DFT results

## Ba2SiF8 [C2/m, monoclinic]
PBEsol+D3 results
formation energy: -3.74 eV/atom